MoZnInF6 in P312, neutral Cu interstitial, 27-atom cell, from the pure elements | GGA-PBEsol | E_f: 3.16 eV
PdNiAuIn in Pmmm, No. 47, neutral Au-site vacancy, 32-atom host supercell, chemical potentials taken from the elemental phases | GGA-PBEsol | E_f: 1.55 eV
CuRh2O4 in Fd-3m, neutral Rh vacancy, 28-atom cell, from the pure elements | AM05 (remark: doubtful: it includes the strain energy of another functional's geometry) | E_f: 0.91 eV
La3Sb in Pm-3m, No. 221, neutral N at an interstitial site, Sb-rich limit, 32-atom supercell | r²SCAN | E_f: -2.46 eV
LaScNiS3 in P21/m, No. 11, neutral S-site vacancy (6-fold site), 24-atom host supercell, chemical potentials taken from the elemental phases | HSE (remark: doubtful: it includes the strain energy of another functional's geometry) | E_f: 4.08 eV
Sc3In2GaN6 in Amm2, No. 38, neutral N-site vacancy (site 6 of 6), 24-atom host supercell, chemical potentials taken from the elemental phases | SevenNet-0+D3(BJ) (machine-learned potential) | E_f: 3.26 eV
Ca3AuAl3Ge2 in P31m, neutral Al-on-Ca antisite, 27-atom cell, from the pure elements | r²SCAN+SOC (remark: doubtful: it includes the strain energy of another functional's geometry) | E_f: 2.40 eV
Y2Zn3Ge in Fmmm, No. 69, neutral Ge-site vacancy, 36-atom host supercell, chemical potentials taken from the elemental phases | PET-OMat-S (machine-learned potential) | E_f: 2.40 eV
GdZnAsO in P4/nmm, No. 129, neutral Zn antisite on the As site, 32-atom host supercell, chemical potentials taken from the elemental phases | r²SCAN (remark: doubtful) | E_f: 2.62 eV
PtAgCuAl9 in P4mm, No. 99, neutral Al antisite on the Pt site, 48-atom host supercell, chemical potentials taken from the elemental phases | SevenNet-l3i5 (machine-learned potential) | E_f: 2.56 eV
CsNaPtAs2 in C2/c, neutral Cs vacancy, 30-atom cell, from the pure elements | HSE (remark: doubtful: it includes the strain energy of another functional's geometry) | E_f: 1.83 eV
Ba6HfO8 in Fm-3m, No. 225, neutral O-site vacancy (5-fold site), 30-atom host supercell, chemical potentials taken from the elemental phases | r²SCAN | E_f: 6.07 eV
Ba2Mg6Ge3 in P31m, No. 157, neutral N at an interstitial site, 33-atom host supercell, chemical potentials taken from the elemental phases | r²SCAN+rVV10 | E_f: -1.43 eV
MnAu7 in I4/mmm, No. 139, neutral Mn antisite on the Au site (site 2 of 3), Au-rich limit, 32-atom supercell | PET-OMat-S (machine-learned potential) | E_f: 0.10 eV
ScHf2Pt9 in P4/mmm, No. 123, neutral O at an interstitial site, 24-atom host supercell, chemical potentials taken from the elemental phases | GGA-PBEsol | E_f: 1.25 eV
KBrF4 in I4/mcm, No. 140, neutral K-site vacancy, 24-atom host supercell, chemical potentials taken from the elemental phases | HSE (remark: doubtful: it includes the strain energy of another functional's geometry) | E_f: 7.00 eV
Rh4Ni in I4/m, No. 87, neutral Rh-site vacancy, Rh-rich limit, 30-atom supercell | r²SCAN | E_f: 1.77 eV
CdZn2STe2 in C222, No. 21, neutral Cd antisite on the Zn site, 24-atom host supercell, chemical potentials taken from the elemental phases | r²SCAN-L (remark: doubtful: it includes the strain energy of another functional's geometry) | E_f: -0.05 eV
HfZrTiPdNi3As4 in P1, No. 1, neutral As-site vacancy (7-fold site), 33-atom host supercell, chemical potentials taken from the elemental phases | TM (remark: doubtful: it includes the strain energy of another functional's geometry) | E_f: 4.13 eV
MgAu6 in P4/mmm, No. 123, neutral Au-site vacancy (8-fold site), Mg-rich limit, 28-atom supercell | r²SCAN | E_f: 0.63 eV
Pd13Sn2 in P-1, neutral Sn vacancy, 30-atom cell, Pd-rich | GGA-PBEsol | E_f: 1.69 eV
Cd2Zn4S5Se in Cm, No. 8, neutral Zn-site vacancy (site 4 of 4), 36-atom host supercell, chemical potentials taken from the elemental phases | r²SCAN | E_f: 3.96 eV
Ga3Al3AsSb5 in Pm, neutral Ga vacancy (site 3 of 3), 24-atom cell, from the pure elements | r²SCAN (remark: doubtful) | E_f: 2.51 eV
RuPt4Pd in P4/mmm, No. 123, neutral Pt antisite on the Ru site, 54-atom host supercell, chemical potentials taken from the elemental phases | HSE (remark: doubtful: it includes the strain energy of another functional's geometry) | E_f: -0.04 eV